Computed values

Q: What does GGA-PBEsol give for KAcSe₂ (R3̄m) (-2% biaxial strain in the (0001) plane)?
A: The V/N is 32.7 Å3/atom.